DFT results

At the PBEsol on HSE06 geometries level, Hf on Al's site next to a vacancy of Al in wurtzite AlN in P63mc (charge +1, spin 3/2, about Cs symmetry, nucleus: Al with 4 N at 1.85 to 1.89 Å, 3.82 Å from the atom with the most spin, mean of 2 alike) (remark: the ground state is unsure) shows a ²⁷Al CQ of -5.59 MHz and a spin density integrated over the atom's Voronoi cell of 0.002 electrons.